- CaPtH4 (Immm), (110) surface, 12.0 Å film: DFT (r2SCAN) electron affinity χ 3.68 eV
- ordered AuBr0.5I0.5, point defect Cl_I in a sheet, 1 out of 9: MS2 (remark: doubtful) electron affinity χ 2.92 eV
- SnTeS4 (Pmn21), sheet, 3 layers: PBEsol+D3(BJ) electron affinity χ 5.19 eV
- GaAl2As2Sb (Imm2), (010) surface, 6.2 Å film: hybrid DFT (HSE06) electron affinity χ 4.61 eV